{"compound": "γ-InSe:N (R3m) with 3.12% of Se replaced by N (5.3 × 10^20 cm^-3)", "system": "bulk layered crystal, periodic array of neutral dopants, site beside 3 In (in its layer's upper half, along z), at the undoped r2SCAN+rVV10 lattice, site symmetry 3m", "method": "r2SCAN+rVV10", "remark": "not checked against measurements; another form is close in energy, and other methods may prefer it", "mean bond distance between the nitrogen atom and its first neighbours [Å]": 2.139, "distance of N from the ideal lattice position [Å]": 0.68, "total moment μ_tot per dopant [μ_B]": 0.95, "average first-nearest-neighbor (1NN) distance at the host site prior to substitution [Å]": 2.645, "mean linear strain ε_lin if the fixed-cell constraint were released [%]": -0.375, "stress-free strain along c [%]": -0.420}